At the r2SCAN on r2SCAN+rVV10 geometries level, a Cl atom (bonded to Ta, and to Si of the surface) of intact adsorbed TaCl5 on clean NiSi(010) (Pnma setting, b the shortest axis) (0.89 nm⁻² coverage) (remark: the thin slab distorts; the surface is metastable, as it has a lower form; at best metastable, as a reacted form is lower) shows a Cl Bader charge (ground state) of -0.73 e, a final-state Bader charge of Cl, including the core-hole charge of -0.10 e and an increase in the adsorbate's Bader electron population with the core hole (an overestimate of the charge transfer) of 0.55. At the r2SCAN on r2SCAN+rVV10 geometries level, a Cl atom (in CH3AlCl; bonded to Al) of reacted AlMe2Cl (split into CH3AlCl (on Si) and CH3 (on Si)) on bare Si(100), with buckled dimers (p(2×2)) (coverage 0.85 per nm²) (remark: other products may be lower) shows a Cl Bader charge (ground state) of -0.83 e, a final-state Bader charge of Cl, including the core-hole charge of -0.02 e and an increase in the adsorbate's Bader electron population with the core hole (an overestimate of the charge transfer) of 0.31. At the r2SCAN on r2SCAN+rVV10 geometries level, a Cl atom (in AlCl; bonded to Al) of reacted AlCl3 (split into AlCl (on Mo) and 2 × Cl (on Mo)) on adsorbate-free Mo(110) (0.89 nm⁻² coverage) (remark: other products may be lower) shows a Cl Bader charge (ground state) of -0.81 e. At the r2SCAN on r2SCAN+rVV10 geometries level, a Cl atom (bonded to Hf) of intact adsorbed HfCl4 on clean α-Al2O3(0001) surface (0.73 nm⁻² coverage) (remark: at best metastable, as a reacted form is lower) shows a Cl Bader charge (ground state) of -0.63 e, a final-state Bader charge of Cl, including the core-hole charge of 0.06 e and an increase in the adsorbate's Bader electron population with the core hole (an overestimate of the charge transfer) of 0.19. At the r2SCAN on r2SCAN+rVV10 geometries level, a Cl atom (bonded to Ga; accepting an H bond from N; one of 3 alike) of intact adsorbed GaCl3 on NH2/NH-terminated β-Si3N4(0001) with 6.0 NH2 nm⁻² and 6.0 NH nm⁻² (0.67 nm⁻² coverage) shows a Cl Bader charge (ground state) of -0.62 e, a final-state Bader charge of Cl, including the core-hole charge of 0.10 e, an increase in the adsorbate's Bader electron population with the core hole (an overestimate of the charge transfer) of 0.13 and a difference between the highest and lowest initial-state Cl 2p3/2 shifts of like atoms of 0.19 eV. At the r2SCAN on r2SCAN+rVV10 geometries level, a Cl atom (in Cl4Si2; bonded to Si; one of 4 alike) of the adsorbed product of the step O-Si(SiCl3)Cl2* + H → O-Si(SiCl3)Cl* + HCl (earlier: Si2Cl6 binds at O-H and loses Cl as HCl; SiCl3 = trichlorosilyl) on α-cristobalite SiO2(101) with 4.9 single silanols per nm² (coverage 0.61 per nm²) (remark: the product may have lower forms) shows a Cl Bader charge (ground state) of -0.74 e, a final-state Bader charge of Cl, including the core-hole charge of 0.03 e, an increase in the adsorbate's Bader electron population with the core hole (an overestimate of the charge transfer) of 0.08 and a difference between the highest and lowest initial-state Cl 2p3/2 shifts of like atoms of 0.14 eV. According to r2SCAN on r2SCAN+rVV10 geometries, a Cl atom (bonded to 3 Ru of the surface) of the adsorbed product of the step HfCl4 → HfCl3* + Cl* on O-precovered Ru(0001) (0.25 ML, hcp sites, 2×2) (0.99 nm⁻² coverage) (remark: the product may have lower forms) has a Cl Bader charge (ground state) of -0.42 e, a final-state Bader charge of Cl, including the core-hole charge of 0.00 e and an increase in the adsorbate's Bader electron population with the core hole (an overestimate of the charge transfer) of 0.63. According to r2SCAN, Cl diffusing interstitially in Rh (rhodium) (space group No. 225) (Cl in 7-fold Rh coordination at the rate-determining saddle point for three-dimensional diffusion) has a net Bader charge of chlorine of -0.39 e and a V_Bader(Cl) of 11.2 Å3. According to r2SCAN on r2SCAN+rVV10 geometries, a Cl atom (in Cl3Ta; bonded to Ta) of reacted TaCl5 (split into Cl3Ta (on Co and Si), Cl (on Si) and Cl (on Co and Si)) on CoSi2(111) (bare, Si-Co-Si termination) (0.91 nm⁻² coverage) (remark: other products may be lower) has a Cl Bader charge (ground state) of -0.56 e, a final-state Bader charge of Cl, including the core-hole charge of 0.03 e and an increase in the adsorbate's Bader electron population with the core hole (an overestimate of the charge transfer) of 0.78. At the r2SCAN on r2SCAN+rVV10 geometries level, a Cl atom (bonded to B, and to Zn of the surface) of intact adsorbed BCl3 on bare amorphous InGaZnO4 (coverage 0.86 per nm²) (remark: one small patch, and a learned potential made the glass; partly dissociated, with a bond stretched by over 18%; at best metastable, as a reacted form is lower) shows a Cl Bader charge (ground state) of -0.68 e, a final-state Bader charge of Cl, including the core-hole charge of 0.00 e and an increase in the adsorbate's Bader electron population with the core hole (an overestimate of the charge transfer) of 0.19. At the r2SCAN on r2SCAN+rVV10 geometries level, a Cl atom (bonded to 3 Cu of the surface) of reacted Si2Cl6 (split into Cl5Si2 (on Cu) and Cl (on Cu)) on adsorbate-free Cu(111) (1.14 nm⁻² coverage) (remark: other products may be lower) shows a Cl Bader charge (ground state) of -0.54 e, a final-state Bader charge of Cl, including the core-hole charge of -0.02 e and an increase in the adsorbate's Bader electron population with the core hole (an overestimate of the charge transfer) of 0.56. According to r2SCAN on r2SCAN+rVV10 geometries, a Cl atom (bonded to Ir of the surface) of reacted WCl6 (split into Cl5W (on Ir and O) and Cl (on Ir)) on (111) surface of iridium with 25% of its fcc hollows occupied by oxygen in a 2×2 superstructure (0.98 nm⁻² coverage) (remark: other products may be lower) has a Cl Bader charge (ground state) of -0.38 e, a final-state Bader charge of Cl, including the core-hole charge of 0.07 e and an increase in the adsorbate's Bader electron population with the core hole (an overestimate of the charge transfer) of 0.67. According to r2SCAN on r2SCAN+rVV10 geometries, a Cl atom (in Cl3Ge; bonded to Ge) of reacted GeCl4 (split into Cl3Ge (on Al and Ni) and Cl (on Al and Ni)) on pristine NiAl (110) facet (1.08 nm⁻² coverage) (remark: other products may be lower) has a Cl Bader charge (ground state) of -0.52 e, a final-state Bader charge of Cl, including the core-hole charge of 0.05 e and an increase in the adsorbate's Bader electron population with the core hole (an overestimate of the charge transfer) of 0.69. At the r2SCAN on r2SCAN+rVV10 geometries level, a Cl atom (bonded to Si, and to Hf of the surface; one of 3 alike) of intact adsorbed Si2Cl6 on hydroxylated monoclinic HfO2(-111) surface (2.3 terminal OH/nm², 2.3 bridging OH/nm²) (0.76 nm⁻² coverage) (remark: partly dissociated, with a bond stretched by over 18%; at best metastable, as a reacted form is lower) shows a Cl Bader charge (ground state) of -0.70 e, a final-state Bader charge of Cl, including the core-hole charge of 0.00 e, an increase in the adsorbate's Bader electron population with the core hole (an overestimate of the charge transfer) of 0.20 and a difference between the highest and lowest initial-state Cl 2p3/2 shifts of like atoms of 0.34 eV.